* Sn2TeS6 in P-31m: rev-vdW-DF2 C33 28.07 GPa, C44 9.76 GPa, νH 0.260
* Ca2HfBiO6 in #146, uniaxial strain ∥ [1-100]: +2%: r²SCAN avg. transverse strain εT -0.688 %
* Pt7Ni3 in #12, FM spin arrangement: r²SCAN formation energy from the elements -0.10 eV per atom [experimental value: Pt0.7Ni0.3 (alloy, Fm-3m): formation enthalpy -7.238 kJ/mol (298 K, solid solution, from solid Pt and Ni)]
* SiSe2 in #164, uniaxial strain ∥ [11-20]: -3%, transverse dimensions constant: MACE-MPA-0+D3(BJ) (machine-learned potential) elastic strain energy 9.227 meV per atom, uniaxial stress (tension positive) -4.902 GPa
* Ti6TeS in Pm: PET-OMat-S (machine-learned potential) Hill-averaged shear modulus GH 43.79 GPa, isotropic Young's modulus in the Voigt–Reuss–Hill (VRH) scheme 116.8 GPa, maximum zone-centre vibrational frequency of the computational cell 348.8 1/cm, energy per atom referenced to the Amm2-ordered phase with 0% unlike pairs 0.381 meV per atom, νH 0.333, longitudinal sound speed in the polycrystalline material 5.647 km s⁻¹
* C3H12AlN in #160: SCAN+rVV10 average volume per atom 9.0 A^3/atom
* Sr4Sb2S in I4/mmm: GGA-PBEsol average volume per atom 35.8 A^3/atom
* MgScHf in #107: WC average volume per atom 22.3 A^3/atom
* C10H12N4O5Te in #1: HSE06+D3 density 2.134 g/cm^3, mean nearest-neighbour (NN) spacing 1.165 Å, a-axis lattice constant 5.311 Å, lattice constant b 7.057 Å, lattice parameter c 9.210 Å, average Te-site bond length (2 nearest neighbors) 2.089 Å
* CsCdIrCl6 in #149: HSE computed minimum vertical band gap 3.952 eV
* PtLi8 in #139: HSEsol computed band-gap energy 0.00 eV
* Li2PtBr6 in #225: GGA-PBEsol min. optical phonon freq. at Γ (imag. as negative) -171.3 1/cm, Δn (ne − no) 0.000